Task: estimate the r²SCAN, with faces that a learned potential relaxed and DFT didn't result for SrPt2Si2 in P4/nmm, tetragonal (face: (0 0 1)).
Answer: energy of formation of a 5 nm nanocrystal based on surface slabs optimised with an ML potential instead of DFT -0.790 eV atom⁻¹

Task: estimate the r²SCAN+rVV10, with faces that a learned potential relaxed and DFT didn't result for Ba3Ti2O5Br2 in I4/mmm, tetragonal.
Answer: energy of formation of a 5 nm nanocrystal based on surface slabs optimised with an ML potential instead of DFT -2.946 eV atom⁻¹

Task: estimate the PBEsol, with faces that a learned potential relaxed and DFT didn't result for Ta3Al in Pm-3n.
Answer: energy of formation of a 5 nm nanocrystal based on surface slabs optimised with an ML potential instead of DFT 0.217 eV atom⁻¹

Q: What does r²SCAN, with faces that a learned potential relaxed and DFT didn't give for CaCuF4 in I4/mcm, tetragonal?
A: The energy of formation of a 5 nm nanocrystal based on surface slabs optimised with an ML potential instead of DFT is -2.989 eV atom⁻¹.

Task: estimate the r²SCAN, with faces that a learned potential relaxed and DFT didn't result for CaNi4B in P6/mmm, hexagonal (face: (0 0 1)).
Answer: energy of formation of a 5 nm nanocrystal based on surface slabs optimised with an ML potential instead of DFT -0.092 eV atom⁻¹

Task: estimate the r²SCAN, with faces that a learned potential relaxed and DFT didn't result for lead dioxide in Pbcn, orthorhombic.
Answer: energy of formation of a 5 nm nanocrystal based on surface slabs optimised with an ML potential instead of DFT -0.838 eV atom⁻¹

Q: What does r²SCAN, with faces that a learned potential relaxed and DFT didn't give for ScV2O4 in Fd-3m, cubic?
A: The energy of formation of a 5 nm nanocrystal based on surface slabs optimised with an ML potential instead of DFT is -2.819 eV atom⁻¹.

Q: What does r²SCAN, with faces that a learned potential relaxed and DFT didn't give for SrPdC4 in P6/mmm, hexagonal?
A: The energy of formation of a 5 nm nanocrystal based on surface slabs optimised with an ML potential instead of DFT is -0.041 eV atom⁻¹.

Task: estimate the r²SCAN+rVV10, with faces that a learned potential relaxed and DFT didn't result for KTi3Sb4Te in P6/mmm.
Answer: energy of formation of a 5 nm nanocrystal based on surface slabs optimised with an ML potential instead of DFT -0.400 eV atom⁻¹

Task: estimate the r²SCAN, with faces that a learned potential relaxed and DFT didn't result for Ca2NdAg2 in P4/mbm, tetragonal (face: (0 0 1)).
Answer: energy of formation of a 5 nm nanocrystal based on surface slabs optimised with an ML potential instead of DFT -0.036 eV atom⁻¹

Q: What does r²SCAN, with faces that a learned potential relaxed and DFT didn't give for Ca6Sn2O in Fm-3m, cubic (face: (1 0 0))?
A: The energy of formation of a 5 nm nanocrystal based on surface slabs optimised with an ML potential instead of DFT is -1.057 eV atom⁻¹.

Task: estimate the r²SCAN, with faces that a learned potential relaxed and DFT didn't result for InSiO3 in C2/c, monoclinic.
Answer: energy of formation of a 5 nm nanocrystal based on surface slabs optimised with an ML potential instead of DFT -2.255 eV atom⁻¹

Q: What does r²SCAN+rVV10, with faces that a learned potential relaxed and DFT didn't give for BaHgZn3Te5 in P213, cubic?
A: The energy of formation of a 5 nm nanocrystal based on surface slabs optimised with an ML potential instead of DFT is -0.614 eV atom⁻¹.

Q: What does r²SCAN, with faces that a learned potential relaxed and DFT didn't give for CsCo20As6 in P-3m1, trigonal?
A: The energy of formation of a 5 nm nanocrystal based on surface slabs optimised with an ML potential instead of DFT is 0.113 eV atom⁻¹.

Q: What does rev-vdW-DF2, with faces that a learned potential relaxed and DFT didn't give for lead(IV) sulfide in I4/mcm, tetragonal?
A: The energy of formation of a 5 nm nanocrystal based on surface slabs optimised with an ML potential instead of DFT is -0.292 eV atom⁻¹.

Task: estimate the r²SCAN, with faces that a learned potential relaxed and DFT didn't result for Er3Zn6Si2 in R-3m.
Answer: energy of formation of a 5 nm nanocrystal based on surface slabs optimised with an ML potential instead of DFT -0.310 eV atom⁻¹

Q: What does r²SCAN+rVV10, with faces that a learned potential relaxed and DFT didn't give for K2Pt2Zn3C6 in P-3m1, trigonal?
A: The energy of formation of a 5 nm nanocrystal based on surface slabs optimised with an ML potential instead of DFT is -0.015 eV atom⁻¹.

Q: What does r²SCAN+U, with faces that a learned potential relaxed and DFT didn't give for YCu2O4 in C2/c, monoclinic?
A: The energy of formation of a 5 nm nanocrystal based on surface slabs optimised with an ML potential instead of DFT is -1.791 eV atom⁻¹.

Q: What does PBEsol, with faces that a learned potential relaxed and DFT didn't give for NaBa3BiO6 in R-3c, rhombohedral?
A: The energy of formation of a 5 nm nanocrystal based on surface slabs optimised with an ML potential instead of DFT is -2.028 eV atom⁻¹.

Q: What does r²SCAN, with faces that a learned potential relaxed and DFT didn't give for Cs2KNbF6 in I4/mmm, tetragonal?
A: The energy of formation of a 5 nm nanocrystal based on surface slabs optimised with an ML potential instead of DFT is -3.025 eV atom⁻¹.

Task: estimate the r²SCAN+rVV10, with faces that a learned potential relaxed and DFT didn't result for HfTa2Bi in P4/nmm, tetragonal.
Answer: energy of formation of a 5 nm nanocrystal based on surface slabs optimised with an ML potential instead of DFT 0.128 eV atom⁻¹

Task: estimate the r²SCAN+rVV10, with faces that a learned potential relaxed and DFT didn't result for Cs2CuBi in Cmcm, orthorhombic.
Answer: energy of formation of a 5 nm nanocrystal based on surface slabs optimised with an ML potential instead of DFT -0.220 eV atom⁻¹

Task: estimate the r²SCAN, with faces that a learned potential relaxed and DFT didn't result for CaV3Sb4 in Fmmm.
Answer: energy of formation of a 5 nm nanocrystal based on surface slabs optimised with an ML potential instead of DFT -0.273 eV atom⁻¹

Q: What does r²SCAN, with faces that a learned potential relaxed and DFT didn't give for V13O16 in I-43m, cubic?
A: The energy of formation of a 5 nm nanocrystal based on surface slabs optimised with an ML potential instead of DFT is -2.354 eV atom⁻¹.